Q: What does r²SCAN+U give for Na6Cu3Ti2GeO12 in P-1 (remark: without LO-TO splitting)?
A: The highest optical phonon frequency at Γ is 697 cm^-1.

Task: estimate the r²SCAN's bands fitted to HSE06's (with spin-orbit coupling) result for β-boric oxide in Cmc2₁ (temperature: 300, bands: hse06, carriers: electrons, doping: 19).
Answer: electronic band gap used (HSE06 hybrid functional, spin-orbit effects included) 10.63 eV

Q: What does at 0 K, the Pockels tensor give for Ag₂LiSbSeS₃ in P2₁/c?
A: The largest clamped electro-optic coefficient is 0.00 pm/V, the maximum clamped electro-optic figure of merit n³r/ε (ε along the field) is 0.00 pm/V and the maximum clamped electro-optic figure of merit n³r is 0.00 pm/V.

Q: What does hybrid DFT (HSE06) give for ZnGa2SnAs4 in I-4?
A: The cell volume per atom is 24 Å³ per atom.